DFT results

We ran DFT (r2SCAN) on C diffusion along the (11-24)[1-100] symmetric tilt grain boundary in hcp Ru (remark: this method missed its lab check) and found that its activation energy for diffusion along [1-100] (including any defect formation energy) is 1.67 eV, its activation energy for diffusion along [22-4-3] (including any defect formation energy) is 1.35 eV, its minimum activation energy over directions, referenced to bulk diffusion is -0.11 eV and its ΔQ + E_seg for the direction of lowest activation energy, with ΔQ = Q_gb − Q_bulk is -1.53 eV.

We ran DFT (r2SCAN) on Si diffusion along the Σ11 (113)[1-10] symmetric tilt grain boundary in fcc Rh (remark: this method missed its lab check) and found that its activation energy for diffusion along [1-10] (including any defect formation energy) is 2.59 eV, its activation energy for diffusion along [33-2] (including any defect formation energy) is 2.75 eV, its minimum activation energy over directions, referenced to bulk diffusion is -0.27 eV and its ΔQ + E_seg for the direction of lowest activation energy, with ΔQ = Q_gb − Q_bulk is -0.56 eV.

We ran RPBE on Ru diffusion along the Σ5 (001) twist GB in fcc Ir (remark: the same calculation in r2SCAN missed its lab check) and found that its activation energy for diffusion along [310] (including any defect formation energy) is 2.55 eV and its activation energy for diffusion along [-130] (including any defect formation energy) is 2.58 eV.

When diffusion of Cl through the fcc Cu lattice is calculated with RPBE (remark: the same calculation in r2SCAN missed its lab check), the activation enthalpy of diffusion, including any defect formation enthalpy is 1.24 eV.

When diffusion of manganese along the Σ3 (112)[1-10] symmetrical tilt grain boundary in body-centered cubic molybdenum is calculated with DFT (r2SCAN) (remark: this method missed its lab check), the activation energy for diffusion along [1-10] (including any defect formation energy) is 4.06 eV, the activation energy for diffusion along [11-1] (including any defect formation energy) is 3.94 eV, the minimum activation energy over directions, referenced to bulk diffusion is -0.42 eV and the ΔQ + E_seg for the direction of lowest activation energy, with ΔQ = Q_gb − Q_bulk is -0.50 eV.